DFT results

r²SCAN with HSE06 band edges gives Sb3Hf on amorphous ZrO2 (remark: a learned potential made the glass; doubtful) a p-SBH of 3.75 eV.
DFT-r2SCAN predicts that Hf4Os3Zn (space group P4/mmm) has a G of 111 GPa and an E-modulus of 281 GPa.
r²SCAN+rVV10 gives the P6/mmm YSi$_{2}$(10$\bar{1}$1)/Fm$\bar{3}$m NaBr(100) interface a shortest interfacial contact distance of 3.15 Å and an interface dipole of 0.582 eV.
r²SCAN+rVV10 gives rhombohedral In$_{3}$ClF$_{2}$ (space group R3, rhombohedral) a ΔH$_{f}$ of -1.51 eV per atom.
r²SCAN+rVV10 predicts that the P4$_{2}$/mnm IrO$_{2}$(100)/Fm$\bar{3}$m RbCl(100) interface, fit 2 (remark: this method failed a lab check: work of separation) has a work of separation (WoS) of 0.717 J/m^2.
DFT-r2SCAN gives Hf2OsZn (space group Fm-3m) a net magnetization of 0.00 μB per atom.
HSE06 + SOC gives In0.0625Ga0.9375As0.5625Sb0.4375/In0.5625Al0.4375As on InP(001) a conduction band offset of In$_{0.5625}$Al$_{0.4375}$As with respect to In$_{0.0625}$Ga$_{0.9375}$As$_{0.5625}$Sb$_{0.4375}$ of 0.0345 eV, a valence band offset of In$_{0.0625}$Ga$_{0.9375}$As$_{0.5625}$Sb$_{0.4375}$ with respect to In$_{0.5625}$Al$_{0.4375}$As of 0.610 eV, a calculated E$_{g}$(In$_{0.0625}$Ga$_{0.9375}$As$_{0.5625}$Sb$_{0.4375}$) of 0.648 eV and a calculated E$_{g}$(In$_{0.5625}$Al$_{0.4375}$As) of 1.29 eV.
r²SCAN+rVV10 predicts that the Fm$\bar{3}$m Li$_{2}$Te(111)/F$\bar{4}$3m ZnSe(110) interface has a work of separation (WoS) of 0.362 J/m^2, a shortest interfacial contact distance of 2.47 Å and an interface dipole of -1.37 eV.
DFT-r2SCAN predicts that a (010)-oriented orthorhombic Mg$_{3}$Zn$_{2}$In$_{5}$N$_{5}$S$_{5}$ surface (space group Pmc2$_{1}$, orthorhombic) has a surface energy γ of 0.79 J/m^2.
r²SCAN+rVV10 predicts that Fm-3m NaCl(110) on I-42d CuInS2(110) has a work of separation (WoS) of 0.692 J/m^2, a shortest interfacial contact distance of 2.57 Å and an interface dipole of -1.18 eV.
r²SCAN+rVV10 gives the Fm$\bar{3}$m Au(111)/R$\bar{3}$ ZnPdF$_{6}$(0001) interface a shortest interfacial contact distance of 2.63 Å and an interface dipole of -3.06 eV.
r²SCAN+rVV10 gives the F$\bar{4}$3m BAs(110)/Pmc2$_{1}$ ScAlN$_{2}$(110) [wurtzite (10-10)] interface a work of separation (WoS) of 2.46 J/m^2, a shortest interfacial contact distance of 1.54 Å and an interface dipole of 2.96 eV.